Compound  Symmetry  Theory  Result
monoclinic Ti2Se3  C2/m, no. 12  r2SCAN  mean Bader basin volume V_Bader of Ti 10.3 Å3; mean Bader basin volume V_Bader of Se 27.6 Å3
hexagonal MnPdGe  P-62m, no. 189  r2SCAN  mean Bader basin volume V_Bader of Mn 12.1 Å3; mean Bader basin volume V_Bader of Pd 17.8 Å3; mean Bader basin volume V_Bader of Ge 16.3 Å3